When amorphous Al0.46Si0.39Hf0.15O1.77 is calculated with r2SCAN+rVV10 (remark: a learned potential made the glass), the density is 3.744 g/cm³, the Young's modulus is 104 GPa, the mean coordination of the cations is 4.45, the mean bond length is 1.794 Å and the formation energy is -3.16 eV/atom.
We ran r2SCAN+rVV10 on amorphous Zr0.5Al0.28Hf0.16Nb0.06O1.89 (remark: a learned potential made the glass) and found that its density is 5.686 g/cm³, its Young's modulus is 141 GPa, its mean coordination of the cations is 6.00, its mean bond length is 2.051 Å and its formation energy is -3.51 eV/atom.
We ran r2SCAN+rVV10 on amorphous Zn0.27Nb0.26Ta0.25Zr0.22O1.98 (remark: a learned potential made the glass) and found that its density is 5.858 g/cm³, its Young's modulus is 90.2 GPa, its mean coordination of the cations is 5.48, its mean bond length is 2.012 Å and its formation energy is -2.85 eV/atom.
We ran r2SCAN+rVV10 on amorphous Sn0.5Ge0.28Zn0.22O1.78 (remark: a learned potential made the glass) and found that its density is 5.745 g/cm³, its Young's modulus is 102 GPa, its mean coordination of the cations is 5.22, its mean bond length is 1.993 Å and its formation energy is -1.70 eV/atom.
When amorphous Ge18Te66Se16 is calculated with r2SCAN+rVV10 (remark: a learned potential made the glass), the density is 5.207 g/cm³, the Young's modulus is 16.9 GPa, the mean coordination is 2.49, the mean bond length is 2.656 Å and the formation energy is 0.0313 eV/atom.
We ran r2SCAN+rVV10 on amorphous Hf0.5Mg0.28Zr0.22O1.72 (remark: a learned potential made the glass) and found that its density is 7.203 g/cm³, its Young's modulus is 140 GPa, its mean coordination of the cations is 5.98, its mean bond length is 2.091 Å and its formation energy is -3.53 eV/atom.
We ran r2SCAN+rVV10 on amorphous Se0.49As0.24Sb0.22Ge0.05 (remark: a learned potential made the glass) and found that its density is 4.919 g/cm³, its Young's modulus is 19.1 GPa, its mean coordination is 2.62, its mean bond length is 2.548 Å and its formation energy is -0.0965 eV/atom.
When amorphous Ge9Te77Se14 is calculated with r2SCAN+rVV10 (remark: a learned potential made the glass), the density is 5.432 g/cm³, the Young's modulus is 18.9 GPa, the mean coordination is 2.34, the mean bond length is 2.711 Å and the formation energy is 0.0651 eV/atom.
We ran r2SCAN+rVV10 on amorphous Hf0.78W0.22Ox (remark: a learned potential made the glass) and found that its density is 8.284 g/cm³, its Young's modulus is 107 GPa, its mean coordination of the cations is 6.15, its mean bond length is 2.058 Å and its formation energy is -3.30 eV/atom.
When amorphous InGaZnOx (In:Ga:Zn = 44:28:28) is calculated with r2SCAN+rVV10 (remark: a learned potential made the glass), the density is 6.140 g/cm³, the Young's modulus is 102 GPa, the mean coordination of the cations is 4.94, the mean bond length is 2.051 Å and the formation energy is -1.78 eV/atom.
When amorphous Fe0.55P0.17Si0.15Zr0.13 is calculated with r2SCAN (remark: a learned potential made the glass), the density is 6.509 g/cm³, the mean bond length is 2.634 Å and the formation energy is -0.334 eV/atom.
We ran r2SCAN+rVV10 on amorphous Si0.52Al0.37P0.11O1.87 (remark: a learned potential made the glass) and found that its density is 2.477 g/cm³, its Young's modulus is 76.9 GPa, its mean coordination of the cations is 4.08, its mean bond length is 1.668 Å and its formation energy is -2.95 eV/atom.
When amorphous Si0.48Te0.52Ox is calculated with r2SCAN+rVV10 (remark: a learned potential made the glass), the density is 4.183 g/cm³, the Young's modulus is 54.8 GPa, the mean coordination of the cations is 4.07, the mean bond length is 1.800 Å and the formation energy is -1.97 eV/atom.
We ran a learned potential on amorphous silicon scandium oxynitride (Si0.84Sc0.16O1.349N0.381) and found that its density is 2.630 g/cm³, its number density is 74.92 atoms/nm³ and its mean coordination of the cations is 4.22.
We ran r2SCAN+rVV10 on amorphous Hf48Al21Ge19Zr12 oxide (remark: a learned potential made the glass) and found that its density is 7.051 g/cm³, its Young's modulus is 136 GPa, its mean coordination of the cations is 5.80, its mean bond length is 2.018 Å and its formation energy is -3.24 eV/atom.
When amorphous Hf0.44Si0.35Al0.21O1.9 is calculated with r2SCAN+rVV10 (remark: a learned potential made the glass), the density is 5.614 g/cm³, the Young's modulus is 113 GPa, the mean coordination of the cations is 5.09, the mean bond length is 1.914 Å and the formation energy is -3.31 eV/atom.
When amorphous Ni55Zr45 is calculated with r2SCAN (remark: a learned potential made the glass), the density is 7.701 g/cm³, the mean coordination is 12.0, the mean bond length is 2.817 Å and the formation energy is -0.331 eV/atom.
We ran r2SCAN+rVV10 on amorphous Ti0.67Ta0.14Al0.12Nb0.07O2.04 (remark: a learned potential made the glass) and found that its density is 4.713 g/cm³, its Young's modulus is 127 GPa, its mean coordination of the cations is 5.64, its mean bond length is 1.944 Å and its formation energy is -3.20 eV/atom.
We ran r2SCAN on a-Fe₅₉Zr₁₉Ni₁₄Cr₈ (remark: a learned potential made the glass) and found that its density is 7.491 g/cm³, its mean coordination is 12.5, its mean bond length is 2.710 Å and its formation energy is 0.0472 eV/atom.
When amorphous Pb23Te77 oxide is calculated with r2SCAN+rVV10 (remark: a learned potential made the glass), the density is 6.182 g/cm³, the Young's modulus is 30.6 GPa, the mean coordination of the cations is 4.39, the mean bond length is 2.135 Å and the formation energy is -1.14 eV/atom.
When amorphous Al0.71Si0.18Na0.11O1.48 is calculated with r2SCAN+rVV10 (remark: a learned potential made the glass), the density is 2.816 g/cm³, the Young's modulus is 115 GPa, the mean coordination of the cations is 4.49, the mean bond length is 1.870 Å and the formation energy is -3.09 eV/atom.
We ran r2SCAN+rVV10 on amorphous Al86Hf7Si7 oxide (remark: a learned potential made the glass) and found that its density is 3.734 g/cm³, its Young's modulus is 153 GPa, its mean coordination of the cations is 4.74, its mean bond length is 1.832 Å and its formation energy is -3.24 eV/atom.
When amorphous B0.63Al0.21Zn0.16O1.42 is calculated with r2SCAN+rVV10 (remark: a learned potential made the glass), the density is 2.743 g/cm³, the Young's modulus is 64.7 GPa, the mean coordination of the cations is 3.63, the mean bond length is 1.612 Å and the formation energy is -2.53 eV/atom.
We ran r2SCAN+rVV10 on amorphous Si0.68Mg0.32O1.68 (remark: a learned potential made the glass) and found that its density is 2.529 g/cm³, its Young's modulus is 75.4 GPa, its mean coordination of the cations is 4.16, its mean bond length is 1.757 Å and its formation energy is -2.96 eV/atom.